DFT results

We ran GGA-PBE on rhombohedral Cd2Zn3S4Te in R3m and found that its energy of formation is -0.60 eV/atom.

When neutral Te_Se in rhombohedral TlBiSeTe in R3m (28-site supercell) is calculated with LDA, the mean outward shift of the defect site's first shell of neighbours is 0.118 Å and the largest shift of a host atom is 0.181 Å.

When monoclinic VMoPt4 in C2/m is calculated with MACE-MPA-0 (machine-learned potential), the energy of formation is -0.45 eV/atom.

When orthorhombic Ni2GaSb (100) in Pmn21 (thickness t = 5.4 Å) is calculated with LDA, the density of states within about 0.2 eV of the Fermi level is 0.670 states/eV per atom.

When a nanosheet of monoclinic MoSSe in Cm (1-layer slab) is calculated with vdW-DF (remark: doubtful: it includes the strain energy of another functional's geometry), the energy of formation is -0.69 eV/atom.

We ran GGA-PBE on Co_Si (site 3 of 11) in trigonal GeSi11 in P3m1 (sublattice concentration 1/33) (remark: doubtful: it includes the strain energy of another functional's geometry) and found that its substitution energy is 1.90 eV.

We ran GGA-PBEsol on monoclinic CsH2AsO4 in P21/m (remark: doubtful) and found that its hole mass (harmonic mean over directions) is 5.403 m_e.

We ran r2SCAN+rVV10 on hexagonal Mg4PBr5 (10-10) in P-62m (thickness t = 6.8 Å) and found that its ionization energy is 5.95 eV.

When trigonal GaAl2P2As in P3m1 is calculated with HSE, the computed widest gap near the Fermi level is 2.142 eV and the computed gap between filled and empty levels is 2.142 eV.

We ran LDA on P_S in 3R-Ta2CS2 in R-3m (sublattice concentration 1/14) (remark: doubtful: it includes the strain energy of another functional's geometry) and found that its substitution energy is 1.85 eV.

When Zn6SeSTe4 in C2 is calculated with GGA-PBEsol, the mean electron mass is 0.10 m_e.

When hexagonal ordered Hf0.5Zr0.5N (11-20) in P-6m2 (thickness t = 6.3 Å) is calculated with GGA-PBE, the density of states within about 0.2 eV of the Fermi level is 0.554 states/eV per atom.

We ran LDA on NiSiAs in F-43m (remark: without LO-TO splitting) and found that its top optical phonon is 235 cm-1.

We ran MACE-MPA-0 (machine-learned potential) on LiMgFe4O8 in F-43m (remark: not the ground state) and found that its shear modulus (Hill average) is 60.78 GPa, its Young's modulus (Hill average) is 157.3 GPa, its highest zone-centre vibration of the computed cell is 553.8 cm⁻¹, its Poisson's ratio (Hill average) is 0.294, its longitudinal speed of sound in a polycrystal is 7.190 km/s and its transverse speed of sound in a polycrystal is 3.884 km/s.

When a sheet of Janus SnSSe in P3m1 (1 layer) is calculated with HSE06@PBE (remark: doubtful), the electron affinity is 5.18 eV.

We ran AM05 on Bi_Sn in orthorhombic ordered Sn0.5Si0.5O2 in C2221 (sublattice concentration 1/4) and found that its net spin moment of the cell is 1 μB and its largest spin moment on one atom is 0.285 μB.

We ran GGA-PBEsol on rhombohedral Fe3Co3O8 in R-3m and found that its density of states within about 0.4 eV of the Fermi level is 0.720 states/eV per atom, its spin polarisation near the Fermi level is -84.25 % and its largest spin moment on one atom is 2.230 μB.

We ran r²SCAN on NiCu2Al in F-43m and found that its density of states within about 0.4 eV of the Fermi level is 0.391 states/eV per atom.

We ran LDA on 1T-TiSe2 and found that its density of states within about 0.2 eV of the Fermi level is 0.328 states/eV per atom and its mean Fermi velocity is 4.257 10⁵ m/s.

We ran rev-vdW-DF2 on a nanosheet of monoclinic ordered SnSe0.5Te0.5 in P21/m (1-layer slab) and found that its cleavage energy is 0.45 J/m2.

We ran SCAN on tetragonal LuFeNiB2C in I-4m2 and found that its largest spin moment on one atom is 1.510 μB.

We ran GGA-PBE on L10-ordered MnGa (110) (thickness t = 3.8 Å) and found that its mean distance to the nearest neighbour is 2.654 Å, its distance between the film's outermost nuclei is 2.147 Å and its shortest distance between two atoms is 2.654 Å.

When orthorhombic ordered Si0.5Ge0.5 (010) in Ama2 (d_slab = 16.6 Å, hydrogen termination) is calculated with GGA-PBEsol, the ionization energy is 4.58 eV.

When neutral Si_Fe in tetragonal La2FeCoSi2 in P-4m2 (24-atom cell, μ_i = μ_i(pure element)) is calculated with GGA-PBE, the defect formation energy is 0.70 eV.